Crystal; Symmetry; Functional; Remark; E_mix (ref. Pb₄Se₃Te and Pb₄S₃Te, both Fmmm) [meV atom⁻¹]
Pb8Se3S3Te2; F222; r²SCAN; doubtful: the cell and its end members may not have kept one structure; 11.99